[r2SCAN] HgGa4As4S (R3m): slope of E_g versus pressure = 87.6 meV/GPa, calculated volumetric deformation potential of the energy gap = -6.07 eV, calculated a_V (lowest direct gap) = -6.07 eV, bulk modulus of elasticity = 69.3 GPa
[r2SCAN] Ag5Au2Ga2 (C2/m): Ag–Ga nearest-neighbor distance = 2.62 Å, Au–Ga nearest-neighbor distance = 2.66 Å, distance between nearest silver atoms = 2.79 Å
[r2SCAN] Sr(NO3)2 (Fdd2): calculated lowest direct bandgap = 3.92 eV
[r²SCAN shifted to the HSE06 gap] cubic CsLiMoO4: threshold energy for direct absorption of 10 per micrometer = 6.12 eV, α at 589 nm (direct transitions only) = 0.00 per μm, photovoltaic efficiency limit of a 0.5 μm film from direct optical transitions = 0.0 %
[r²SCAN shifted to the HSE06 gap] Li2DyErS4 (P2/m): long-wavelength limit of the optical refractive index n_∞ = 2.33, optical dielectric constant = 5.41, n at 589 nm = 2.44, long-wavelength refractive-index anisotropy = 0.097, birefringence (λ = 589 nm) = 0.119, Abbe value = 15
[r²SCAN+U+rVV10 shifted to the HSE06 gap] Cs2MoBr2F4 (I4/mmm): real part of the refractive index at 589 nm with the electric field perpendicular to c = 1.71, refractive index at 589 nm for light polarized along c = 1.91
[r²SCAN+SOC] Cs2NaBiBr6 (P21/c): r2SCAN band gap with spin-orbit coupling = 2.73 eV
[r²SCAN+rVV10] C12H16F6N2O4V2 (P-1): average QTAIM charge of N = -1.38 e, average QTAIM charge of H = 0.32 e, average QTAIM charge of V = 2.21 e, average QTAIM charge of C = 0.16 e, average QTAIM charge of O = -1.06 e, average QTAIM charge of F = -0.75 e
[r2SCAN] Tm3Ru4Ge13 (Pm-3n): n(Ge 4p) per atom summed over filled states = 2.6, centroid of the occupied Ge 4p PDOS (E_F = 0) = -3.39 eV
[r2SCAN] YSc2HfN4 (P2/m): average atomic basin volume of yttrium from Bader analysis = 11.9 Å³, average atomic basin volume of scandium from Bader analysis = 9.1 Å³, average atomic basin volume of hafnium from Bader analysis = 11.2 Å³, average atomic basin volume of nitrogen from Bader analysis = 14.0 Å³
[r2SCAN] SrCu3Si (P4/nmm): principal EFG component V_zz at the Sr site = 0.96 ×10²¹ V/m², Sr quadrupolar asymmetry parameter η_Q = 0.00, Sr quadrupolar coupling constant C_Q (absolute value) = 7.04 MHz, Sr NQR frequency ν_NQR (highest line) = 1.17 MHz, principal EFG component V_zz at the Si site = 1.24 ×10²¹ V/m², Si quadrupolar asymmetry parameter η_Q = 0.00
[r²SCAN+rVV10] C14H15ClN2O2S (P-1): conduction-band effective mass at 11° from [1−10] = 4.0 m_0, conduction-band effective mass at 4° from [110] = 4.9 m_0